{"compound": "amorphous HfO₂ with 6.7 OH per 100 Å² of surface", "system": "(cyclopentadienyl)tris(dimethylamido)zirconium adsorbed on a full inhibitor layer of aniline (bound by aniline + OH* → C6H6N* + H2O; 4.2 per nm²), A = 1.19 nm² per cell", "method": "ωB97M-V//r²SCAN+rVV10", "remark": "not checked against measurements; one patch of a glass that a learned potential made", "adsorption energy of the intact molecule, negative when bound [eV]": -0.86}
{"compound": "bare (100) face of TiN", "system": "reaction [C4H7O2]* + Ru(tmm)(CO)3 → [C4H7O2]Ru(tmm)(CO)2* + CO (Ru(tmm)(CO)3 = tricarbonyl(trimethylenemethane)ruthenium) at a full inhibitor layer of butanoic acid (bound by nPrCOOH → C4H7O2* + ½ H2; 5.6 per nm²), A = 1.78 nm² per cell", "method": "r²SCAN+rVV10", "remark": "not checked against measurements; from a constrained structure, not a true saddle; its electronic state is in doubt", "activation energy from the adsorbed state [eV]": 7.35}
{"compound": "clean W(110)", "system": "reaction [C5H8N]* + Hf(NMe2)4 → NMe2* + [C5H8N]Hf(NMe2)3* (Hf(NMe2)4 = tetrakis(dimethylamido)hafnium) at a full inhibitor layer of pentanenitrile (bound by BuCN → C5H8N* + ½ H2; 2.7 per nm²), A = 1.48 nm² per cell", "method": "r²SCAN+rVV10", "remark": "not checked against measurements; the top may be a constrained point on the way into the layer", "ΔE_TS (vs. separated reactants) [eV]": 0.43, "activation energy from the adsorbed state [eV]": 1.35}
{"compound": "clean Cu(110)", "system": "reaction MoCl5 → MoCl5* (between the inhibitors) at a full inhibitor layer of butanethiol (bound by BuSH → C4H9S* + ½ H2; 5.6 per nm²), less one molecule per cell,, A = 1.08 nm² per cell", "method": "r²SCAN+rVV10", "remark": "not checked against measurements; the adsorbed precursor is ionized, so this holds only at about one per cell; the inhibitors move aside, over an unknown barrier; the top may be a constrained point on the way into the layer", "activation energy from the adsorbed state [eV]": 0.30}
{"compound": "amorphous SiO₂ with 4.1 OH per 100 Å² of surface", "system": "bis(ethylcyclopentadienyl)ruthenium adsorbed on a full inhibitor layer of (dimethylamino)dimethyl(3,3,3-trifluoropropyl)silane (bound by SiMe2(C2H4CF3)(NMe2) + H* → SiC5H10F3* + C2H7N; 2.1 per nm²), less one molecule per cell,, A = 1.45 nm² per cell", "method": "transition-state theory on optB88-vdW//r²SCAN+rVV10", "remark": "not checked against measurements; one patch of a glass that a learned potential made; the slab has a lower form; with estimated vibrations", "activation energy of non-dissociative desorption at 250 °C (Arrhenius) [eV]": 1.36, "log10[k_des,mol (s⁻¹)] at 150 °C": 2.0, "log10[k_des,mol (s⁻¹)] at 250 °C": 5.2, "log10[k_des,mol (s⁻¹)] at 350 °C": 7.2}
{"compound": "a-Si₃N₄ with 4.3 NH₂/nm² and 4.3 NH/nm²", "system": "reaction N-H* + Ru(acac)2(CO)2 → N-Ru(acac)(CO)2* + Hacac (Ru(acac)2(CO)2 = bis(acetylacetonato)dicarbonylruthenium), A = 2.33 nm² per cell", "method": "HSE06-D3(BJ)//r²SCAN+rVV10", "remark": "r2SCAN+rVV10 missed its lab check on barriers; its edge-sharing tetrahedra may be unusually reactive; one patch of a glass that a learned potential made; the saddle may be that of another motion; the slab has a lower form", "activation energy from the adsorbed state [eV]": 1.31, "ΔE_TS (vs. separated reactants) [eV]": 0.16}
{"compound": "ruthenium (0001) surface with an ordered (2×2) oxygen adlayer in hcp hollows at 1/4 monolayer coverage", "system": "MoCl5 adsorbed on a full inhibitor layer of aniline (bound by aniline → C6H6N* + ½ H2; 4.0 per nm²), less one molecule per cell,, A = 1.76 nm², P = 10 Pa", "method": "transition-state theory on optB88-vdW//r²SCAN+rVV10", "remark": "not checked against measurements; with estimated vibrations", "log10 of the equilibrium site occupancy (fraction of sites) by the intact molecule at 400 °C, neglecting reactions": 0.0}